Computed values

r2SCAN gives KFePd3O8 (Cm) an E_hull of 0.0 meV atom⁻¹, a cohesive energy of the solid of 4.05 eV per atom and a theoretical density of 5.90 g cm⁻³.